| formula | symmetry | system | method | mean distance from C to 3 N neighbours (for the defect's C) [Å] | bond length P-N (the shortest at the defect) [Å] |
|---|---|---|---|---|---|
| β-trisilicon tetranitride | P63/m, No. 176 | P-C pair (PSi–CSi), charge state +1, Cs symmetry | HSE06 at r²SCAN's lattice | 1.393 | 1.544 |